Relaxed structures from a DFT study of cleavage through a sheet of La on Co sites in the (0001) plane of Co (P63/mmc); 4.78 La per nm² or 1 per 4 primitive cells of the plane, neutral cell, cut between atomic planes 1.98 Å apart

They can include metastable forms, forms that only their symmetry keeps from distorting, and reference structures, such as a clean host or a free molecule. Many lattices were held, and may come from another functional. Learned potentials proposed many of the starting structures, and made any amorphous part.

A slab (31 Co and 1 La atoms, net moment 48.5 μB), relaxed in PBEsol with the first 8 atoms held:
32
Lattice="4.9146 0 0 2.4573 4.2562 0 0 0 26.4" pbc="T T F"
Co 1.228 0.709 12.203
Co 3.685 0.709 12.203
Co 2.457 2.837 12.203
Co 4.914 2.837 12.203
Co 2.457 1.419 14.188
Co 4.914 1.419 14.188
Co 3.685 3.547 14.188
Co 6.143 3.547 14.188
Co 2.457 1.419 6.289
Co 4.914 1.419 6.289
Co 3.685 3.547 6.289
Co 6.143 3.547 6.289
Co 1.228 0.709 8.218
Co 3.685 0.709 8.221
Co 2.457 2.838 8.219
Co 4.914 2.838 8.219
Co 2.457 1.418 10.232
Co 4.913 1.418 10.232
Co 3.685 3.547 10.233
Co 6.143 3.548 10.233
Co 1.228 0.714 16.177
Co 3.685 0.71 16.151
Co 2.452 2.834 16.175
Co 4.919 2.834 16.175
Co 3.685 3.546 18.137
Co 2.474 1.409 18.165
Co 4.897 1.409 18.165
Co 6.143 3.569 18.159
Co 1.228 0.714 20.057
Co 2.444 2.841 20.055
Co 4.927 2.841 20.055
La 3.685 0.731 21.361

A periodic cell of the crystal with a sheet of the guest (Co31La, net moment 47.1 μB), relaxed in PBEsol with its height free:
{"group": "P-6m2", "cell": {"a": 4.915, "c": 16.31}, "sites": [["Co", "1c", "1/3", "2/3", 0], ["Co", "2h", "1/3", "2/3", 0.2439], ["Co", "2i", "2/3", "1/3", 0.1212], ["Co", "2i", "2/3", "1/3", 0.3755], ["Co", "3j", 0.3331, 0.1665, 0], ["Co", "3k", 0.3278, 0.1639, 0.5], ["Co", "6n", 0.1619, 0.3237, 0.3614], ["Co", "6n", 0.1663, 0.3326, 0.1217], ["Co", "6n", 0.3366, 0.1683, 0.2434], ["La", "1d", "1/3", "2/3", 0.5]]}
